Rb2SeS3 (space group #15); r2SCAN+rVV10; mean electron effective mass: 1.00 m_e
Ba5BiI5 (space group #12); r2SCAN+rVV10; electrons per atom (filled shells, Ba 5p): 6.0; band centre from the Fermi level (filled shells, Ba 5p): -15.23 eV; electrons per atom (filled shells, Bi 6s): 1.8; band centre from the Fermi level (filled shells, Bi 6s): -10.67 eV; electrons per atom (filled shells, Bi 6p): 5.0; band centre from the Fermi level (filled shells, Bi 6p): -2.20 eV
Cs2TlCu2Cl6 (space group #12); r2SCAN+rVV10; site moments (Cu): 0.32 μB
SrPbCr2O8 (space group #164); DFT (r2SCAN); volume: 17.4 Å³/atom
NiFe3Cr2(PO4)6 (space group #1); r2SCAN+U; electrons per atom (filled shells, Ni 3d): 8.0; band centre from the valence band top (filled shells, Ni 3d): -3.34 eV; electrons per atom (filled shells, Fe 3d): 5.6; band centre from the valence band top (filled shells, Fe 3d): -5.62 eV; electrons per atom (filled shells, Cr 3d): 4.0; band centre from the valence band top (filled shells, Cr 3d): -2.45 eV
LiAc2PuS5 (space group #36); DFT (r2SCAN); mean Bader charge (Li): 0.88 e; mean Bader charge (Ac): 2.08 e; mean Bader charge (Pu): 1.81 e; mean Bader charge (S): -1.37 e
Sc4Co2Pt (space group #166); DFT (r2SCAN); nearest neighbours (Sc–Co): 2.67 Å; nearest neighbours (Sc–Pt): 2.78 Å
LiMg2In3 (space group Cmmm); DFT (r2SCAN); field gradient Vzz (Li): 0.01 ×10²¹ V/m²
Mg4Rh2GaAl (space group #187); DFT (r2SCAN); shear modulus: 36.9 GPa; Young's modulus: 97.1 GPa; Poisson ratio: 0.32; density: 4.74 g/cm³; hydrostatic bulk modulus: 84.2 GPa; universal anisotropy index: 0.21
BaIr2Zn3 (space group #63); DFT (r2SCAN); plasma frequency: 2.73 eV; rms Fermi velocity: 3.05 ×10⁵ m/s; resistivity times mean free path: 22.9 ×10⁻¹⁶ Ω m²; lowest plasma frequency: 1.74 eV; highest plasma frequency: 3.16 eV; resistivity times mean free path along best axis: 15.9 ×10⁻¹⁶ Ω m²
RbRhTeO6 (space group P312); DFT (r2SCAN); hole mass (in the ab plane): 5.2 m_e; hole mass (along c): 24 m_e
KCuMn2Br8 (space group #147); r2SCAN+U+rVV10; formation energy: -0.98 eV/atom
Pu2BrCl8 (space group P-1); r2SCAN+rVV10; hole density of states mass: 9.2 m_e; effective density of valence states at 300 K: 7e+20 per cm³; distance to the next valence band of its spin: 0.00 eV
KLi2OsBr8 (space group #2); r2SCAN+rVV10; hole mass (at 14° from b): 1.4 m_e; hole mass (at 14° from the normal to the bc plane): 8.6 m_e; hole mass (at 5° from the normal to the ab plane): 17 m_e
Sm3RuO7 (space group #38); DFT (r2SCAN); electrons per atom (filled shells, Sm 5d): 1.2; band centre from the valence band top (filled shells, Sm 5d): -2.70 eV; electrons per atom (filled shells, Ru 4d): 5.5; band centre from the valence band top (filled shells, Ru 4d): -4.08 eV; electrons per atom (filled shells, O 2p): 4.9; band centre from the valence band top (filled shells, O 2p): -2.35 eV
Na4IrSbO6 (space group #5); DFT (r2SCAN); mean Bader charge (Na): 0.87 e; mean Bader charge (Ir): 1.33 e; mean Bader charge (Sb): 2.87 e; mean Bader charge (O): -1.28 e